Computed values

hexagonal La2O3 (P-3m1), Sb on La's site, net spin 0 μB at charge +2 and 1 μB at charge +1, in a metastable form at charge +2 by DFT-r2SCAN (remark: one charge is never the lowest (negative U); such barriers missed their lab check, and real ones can be far lower) => Marcus barrier height for electron trapping at the defect with charge +2 0.77 eV
clean Ta(110), O atom (bonded to 3 Ta of the surface) of reacted NO (split into N (on Ta) and O (on Ta)), adsorbed at an areal density of 0.81/nm² by r2SCAN ΔSCF on r2SCAN+rVV10 geometries (remark: other products may be lower) => binding energy of the O 1s photoemission line (zero at the Fermi level, calibrated using one measured line) 530.59 eV
h-BN-like ZnO with 8.33% Be substitution on the cation sublattice, layers constrained to be planar, epitaxially strained to the (0001) plane of the wurtzite phase at +3% biaxial strain, single Zn44Be4O48 SQS by DFT (LDA) (remark: not checked against measurements) => energy difference from the wurtzite film, E − E_film(wurtzite) 142.8 meV per formula unit
Ga vacancy near the pseudomorphic Al0.25Ga0.75N/GaN(0001) interface, 1.0 Å into the Al0.25Ga0.75N from interface 2, the N-face (000-1) of GaN against Al0.25Ga0.75N, site bonded to 4 N by DFT-r2SCAN (remark: one site in one model; the same calculation in HSE06 missed its lab check) => defect effective U parameter centered on charge state -1 0.37 eV, defect effective U parameter centered on charge state -2 0.39 eV
boron arsenide (No. 216), pure shear stress on the (001) plane in the [100] direction by DFT-r2SCAN => true (Cauchy) shear stress when sheared by 1.4% 2.19 GPa, true (Cauchy) shear stress when sheared by 3.5% 5.47 GPa, true (Cauchy) shear stress when sheared by 7% 10.8 GPa, true (Cauchy) shear stress when sheared by 10.5% 16.0 GPa, true (Cauchy) shear stress when sheared by 14% 20.6 GPa, true (Cauchy) shear stress when sheared by 17.5% 24.6 GPa
1.3×10²¹ cm⁻³ Mg-doped SiC (polytype 4H, P63mc, Si-site dopant fraction 2.78%), uncharged dopants in a regular array, each on a quasi-cubic site next to 4 carbon atoms, r2SCAN lattice as before doping, 3m symmetry at the dopant, SOC ignored by HSE06 on r2SCAN geometries (remark: not checked against measurements; another form is close in energy, and other methods may prefer it) => ΔE_CBM (doped minus undoped, host cores aligned) 0.056 eV, spectral weight P_Km(k) of the conduction band edge state 98 %, Mg share of the CB edge 0.6 %, exchange splitting of the conduction band minimum (minority minus majority spin) 0.006 eV
polar orthorhombic zirconium dioxide, Zn substitutional on Zr (Zn(Zr)) by DFT-r2SCAN => Zn–O nearest-neighbour bond length for charge +2 1.95 Å, off-center displacement of Zn (charge state +2) 0.40 Å
amorphous InZnO_x (In/Zn = 2/1), In atom (bonded to 5 O; 2.71 Å from the defect) at interstitial H (charge -1; as a hydroxyl; nearest metals Zn at 2.5 Å, Zn at 2.6 Å, In at 2.7 Å, In at 2.8 Å and In at 2.9 Å) by LAK on r2SCAN geometries (remark: such values missed their lab check, which had only other elements; a learned potential made the glass; metals trap two of the electrons, and in HSE06 such forms are almost never as stable as charge +1; includes a lasting rearrangement of the glass) => quadrupole coupling constant C_Q of ¹¹⁵In 174 MHz
gaseous TiCl4(py), name: tetrachloro(pyridine)titanium by r2SCAN-D4//ωB97X-D3(BJ) (remark: not checked against measurements; an electronic state is unsure) => vertical electron affinity EA_v 1.82 eV
clean Pd(111), C atom (in C6H18N3Si; bonded to 3 H and N; 4.7 Å above the adsorbate-free surface's top heavy atom; one of 5 alike) of reacted SiH(NMe2)3 (split into C6H18N3Si (on Pd) and H (on Pd)), adsorbed at an areal density of 0.95/nm² by r2SCAN on r2SCAN+rVV10 geometries (remark: other products may be lower; the hole is probably overscreened in this small cell; a charge-transfer final state, so the main line may lie higher) => final-state Bader charge of C, including the core-hole charge -0.75 e, Bader electrons gained by the adsorbate upon core-hole creation (overestimates the charge transfer) 0.67
Ta in place of one Mo atom 2.5 Å below the Mo(111) surface by r2SCAN+rVV10 on rescaled rev-vdW-DF2 geometries (remark: the same calculation in rev-vdW-DF2 missed its lab check on pure metals) => substitutional formation energy E_form (Ta supplied by solid tantalum, Mo removed to solid molybdenum) -0.34 eV, seg. energy (ref. like site at depth 5.2 Å, negative favors this site) 0.05 eV
PdF(CH3COCHCOCH3) + e⁻ → PdF + [CH3COCHCOCH3]⁺ (rearranged) + 2 e⁻, gas phase, acac: acetylacetonato by PBE0-D3(BJ)//ωB97X-D3(BJ) (remark: not checked against measurements) => reaction threshold energy from thermochemistry at 0 K 11.15 eV
B at the Σ13(431)[-111] symmetric tilt GB in bcc W, solute coverage 0.98 atoms/nm² by RPBE (remark: the same calculation in r2SCAN missed its lab check) => strongest-binding-site segregation energy, relative to the most stable site in bulk W (negative if bound) -2.99 eV
gas-phase dissociation SeMe(OtBu)⁻ → Se(OtBu)⁻ + CH3 by ωB97M-V//ωB97X-D3(BJ) (remark: not checked against measurements) => 0 K dissociation energy 1.09 eV
the aqueous cleavage of the Si-P bond of SiF3-PH2 (a cluster model of phosphorus-doped silicon) by water, 3 further explicit waters, in pure water, associative path by r2SCAN-D4/SMD//B3LYP-D4 (remark: this method missed its lab check) => largest free energy barrier at 25 °C measured from the reactants or any preceding minimum 26.9 kJ/mol, log10 k (Eyring, per bond, k in s⁻¹, 25 °C, pure water) 8.1
the reaction Zr(N(CH3)2)4(g) → Zr(s) + 4 CH3NCH2(g) + 2 H2(g) by r2SCAN+rVV10//rev-vdW-DF2 (remark: this method missed its lab check, putting depositions too far uphill) => ΔE_elec of reaction 7.20 eV, reaction free energy at 200 °C with each gas at 1 bar 3.20 eV, reaction free energy at 300 °C with each gas at 1 bar 2.50 eV, reaction free energy at 400 °C with each gas at 1 bar 1.80 eV
reaction SiH(CH3)3* → SiH(CH3)2* + CH3* on Ir(111) precovered with 1.9 hfac per nm², 1.61 nm² cell, hfac: hexafluoroacetylacetonate by harmonic transition-state theory on r2SCAN+rVV10//rev-vdW-DF2 (remark: the same calculation in rev-vdW-DF2 missed its lab check on clean surfaces' barriers; the barrier may be too high, as the path starts above the reactants' lowest state; may be too fast, as any rise to the separated fragments isn't counted; further bonds break past the saddle) => lg(k_fwd/s⁻¹) at 200 °C -9.9, lg(k_fwd/s⁻¹) at 300 °C -5.7, lg(k_fwd/s⁻¹) at 400 °C -2.7, log10 of the reactive sticking coefficient at 300 °C, neglecting site blocking by the layer -13.4
polar orthorhombic (Pca21) Hf0.5Zr0.5O2 with La on 6.25% of the cation sites, compensating vacancies on 1.56% of the O sites and uncompensated vacancies on 1.56% of the O sites, stress-free, one quasi-random Hf15Zr15La2O62 cell, uniform polarization reversal with oxygen crossing the cation planes, through Pbcm by r2SCAN+rVV10 (remark: an electronic state is unsure) => volume per cation site (TS) 33.38 Å^3, theoretical VBM–CBM gap (at the transition state) 0.7 eV
amorphous 10:1:1 indium-gallium-zinc oxide, O atom (neighbours Zn at 1.86 Å (which has 3 O), In at 2.12 Å (4 O), In at 2.15 Å (6 O); 2.6 Å from the defect) at an O vacancy with one H 2.6 Å away (charge -1; as H on metal; the missing O was bonded to 3 In; the metals nearest to the vacant site are In at 1.9 Å, In at 2.2 Å, In at 2.3 Å, In at 2.9 Å and Zn at 3.2 Å) by HSE06 ΔSCF on r2SCAN geometries (remark: not checked against measurements; a learned potential made the glass; it may ionize in a larger cell; metals trap two of the electrons, and in HSE06 such forms are almost never as stable as charge +1; without the cell's charged background, about 0.2 eV higher per unit of positive charge) => O 1s BE shift vs. mean O BE of the defect-free film -0.71 eV
reaction Si3H8* → SiH3SiHSiH3* + H* on Si-terminated tetragonal MoSi2(112) precovered with 1.8 C6H6 per nm², 1.65 nm² of surface per periodic cell by rev-vdW-DF2 (remark: this method missed its lab check on clean surfaces' barriers; an adsorbed state may be short-lived) => transition-state energy relative to the separately adsorbed products 1.41 eV
a shorted capacitor of tetragonal (P4mm) BaTiO3 (001) between O-ended IrO2(110) electrodes, 11 cation planes thick, ending in TiO2, rutile IrO2 strained to fit the film, abrupt single-domain model, polarity named as it started, at the interface that the polarization points away from by r2SCAN+rVV10 (remark: not checked against measurements; the film didn't stay uniform, so its phase and any polarization are only the starting ones) => out-of-plane separation Δz between the film's outermost cations and the electrode's terminating plane 1.77 Å, intralayer buckling of the electrode's 1st layer 0.02 Å, areal Bader charge density of the nearer half of the electrode -0.16 e/nm², avg. Bader charge, outermost film O -1.12 e, z(outermost O) − z(outermost cations) in the film (z pointing outward) 0.97 Å
amorphous SiO2 with 4.1 F per nm², etch step (*O)2SiF2 + HF(g) → (*O)SiF3 + *OH (HF breaking the Si-O back bond; once the site has reacted with 1 HF), at the Si that starts bonded to F at 1.56, F at 1.57, O at 1.60 and O at 1.60 Å, whose 1.60 Å bond breaks, 1.45 nm² cell by HSE06-D3(BJ)//r2SCAN+rVV10 (remark: not checked against measurements; one patch of a glass that a learned potential made; one site of one small amorphous model; the surface is metastable, as it has a lower form) => pre-reaction adsorption energy (negative = favorable) -0.31 eV, ΔE (separated reactants → product) -0.33 eV, reaction energy ΔE at the best site identified (product minus isolated reactants) -0.60 eV
TaC (Fm-3m), free-standing 1.74 nm thick (110) film, 11 atomic layers by PBEsol on rescaled r2SCAN geometries => Fermi-level DOS per atom 0.345 states/(eV atom)
added Ag atom in a-InGaZnO4, average of the lowest-energy sites of the cells by PBEsol on r2SCAN geometries (remark: not checked against measurements; a learned potential made the glass) => (+2/+1) CTL above the VBM 0.24 eV